* hydroxylated hexagonal La2O3(0001), with 10.0 OH per nm², surface O atom (bonded to H and 2 La; accepting an H bond from O; 0.2 Å above the adsorbate-free surface's top heavy atom) beside intact adsorbed MeOH, coverage 0.83 per nm²: r2SCAN ΔSCF on r2SCAN+rVV10 geometries (remark: its lab check passed, but had no case like this; one of several forms of this termination; the surface is metastable, as it has a lower form; a bond of the surface opens; a little less sure, as it converged slowly) binding energy Eb of the oxygen 1s level with respect to the vacuum level of the surface without adsorbates (calibrated to one measured line) 534.89 eV